Simulation summary

With DFT (PBEsol), we obtain for In2GaAlP4 [Cm, no. 8] a calculated band gap of 1.08 eV. When Al0.25Ga0.25In0.5P (alloy, F-43m) is measured, the band gap is 2.25 eV (disordered alloy, at direct-indirect crossover composition).